| Compound | Case | Theory | Remark | Result |
|---|---|---|---|---|
| chlorinated α-Al₂O₃(0001), with 5.1 terminal Cl and 5.1 bridging OH per nm² | surface Cl atom (bonded to Al, and to Hf of the adsorbate; accepting an H bond from O; 0.2 Å below the adsorbate-free surface's top heavy atom) beside the adsorbed product of the step O-H* + Hf(NEtMe)4 → O-Hf(NEtMe)3* + HNEtMe, coverage 0.73 per nm² | r2SCAN on r2SCAN+rVV10 geometries | the product may have lower forms | ground-state q_Bader(Cl) -0.71 e; Bader charge on Cl in the core-hole state, including the charge of the hole -0.02 e |
| Si(111)-2×2 with adatoms plus rest atoms, clean | Cl atom (bonded to Si of the surface) of reacted SiCl4 (split into Cl3Si (on Si) and Cl (on Si)), coverage 0.65 per nm² | r2SCAN on r2SCAN+rVV10 geometries | the real surface's full reconstruction is left out; other products may be lower | ground-state q_Bader(Cl) -0.75 e; Bader charge on Cl in the core-hole state, including the charge of the hole -0.03 e; increase in the adsorbate's Bader electron population with the core hole (an overestimate of the charge transfer) 0.25 |
| α-cristobalite SiO2(101) with 2.4 OSiMe3 and 2.4 OH per nm² | Cl atom (bonded to Sn; Cl-Sn 2.33 Å; one of 3 alike) of intact adsorbed SnCl4, coverage 0.61 per nm² | r2SCAN on r2SCAN+rVV10 geometries | one of several forms of this termination | ground-state q_Bader(Cl) -0.51 e; Bader charge on Cl in the core-hole state, including the charge of the hole 0.11 e; increase in the adsorbate's Bader electron population with the core hole (an overestimate of the charge transfer) 0.13; max–min spread in initial-state Cl 2p3/2 chemical shifts among like atoms 0.06 eV |
| clean Co(0001) surface | Cl atom (bonded to Al, and to Co of the surface; one of 3 alike) of intact adsorbed AlCl3, coverage 1.19 per nm² | r2SCAN on r2SCAN+rVV10 geometries | at best metastable, as a reacted form is lower | ground-state q_Bader(Cl) -0.76 e; Bader charge on Cl in the core-hole state, including the charge of the hole -0.08 e; increase in the adsorbate's Bader electron population with the core hole (an overestimate of the charge transfer) 0.48 |
| bare In₀.₅Ga₀.₅As(110) surface | Cl atom (bonded to In of the surface) of reacted HCl (split into Cl (on In) and H (on As)), coverage 0.69 per nm² | r2SCAN on r2SCAN+rVV10 geometries | the alloy is an ordered stand-in; other products may be lower | ground-state q_Bader(Cl) -0.67 e; Bader charge on Cl in the core-hole state, including the charge of the hole 0.04 e; increase in the adsorbate's Bader electron population with the core hole (an overestimate of the charge transfer) 0.30 |
| (111) face of TiN with NH filling all positions of the missing next nitrogen layer | Cl atom (bonded to Ti of the surface; accepting an H bond from N; one of 2 alike) of reacted Cl2 (split into 2 × Cl (on Ti)), coverage 1.08 per nm² | r2SCAN on r2SCAN+rVV10 geometries | an idealized termination; other products may be lower | ground-state q_Bader(Cl) -0.67 e; Bader charge on Cl in the core-hole state, including the charge of the hole 0.01 e; increase in the adsorbate's Bader electron population with the core hole (an overestimate of the charge transfer) 0.37 |
| AlN (0001) face with adsorbed fluorine (F/top-layer Al atomic ratio = 0.75) | Cl atom (bonded to B) of intact adsorbed BCl3, coverage 1.00 per nm² | r2SCAN on r2SCAN+rVV10 geometries | the slab has an unscreened polarization field; a bond of the surface opens | ground-state q_Bader(Cl) -0.65 e; Bader charge on Cl in the core-hole state, including the charge of the hole 0.10 e; increase in the adsorbate's Bader electron population with the core hole (an overestimate of the charge transfer) 0.14 |
| bare InP(110) surface | Cl atom (bonded to Mo; Cl-Mo 2.42 Å) of intact adsorbed MoO2Cl2, coverage 0.68 per nm² | r2SCAN on r2SCAN+rVV10 geometries | - | ground-state q_Bader(Cl) -0.59 e |